Simulation summary

rock salt tantalum carbide (Fm3̄m), neutral C vacancy defect, supercell size: 32 atoms, chemical potential limit: C-rich
functional: SevenNet-0 (machine-learned potential)
ΔEf: 0.75 eV

Mg2BeCd2Te5 (R3m)
functional: DFT-PBE
lowest zone-center optical phonon frequency (negative if imaginary): 21.53 1/cm

ZnNiMn₂(110) (P4/mmm), film 6.1 angstroms in thickness
functional: DFT-PBE
electron work function: 4.15 eV

CoFeCaP₂(100) (I4̄m2), film 3.8 angstroms in thickness
functional: PBE+D2
remark: doubtful: it includes the strain energy of another functional's geometry
γ_surf: 2.00 J m-2

orthorhombic platinum silicide
functional: DFT-PBE
N(E) within ~0.4 eV of EF: 0.261 states/eV per atom

CoTa₂ (I4/mcm)
functional: DFT-PBE
formation energy: -0.25 eV per atom

CuAu-ordered GaInSb₂ (P4̄m2), neutral Sb-on-In antisite, 32-atom cell, μi = μi(pure element)
functional: DFT (LDA)
remark: doubtful: it includes the strain energy of another functional's geometry
ΔEf: 1.33 eV

SrSi2 (P4132), (001) surface, 8.2 Å film
functional: r2SCAN+D3(BJ)
γ_surf: 1.10 J m-2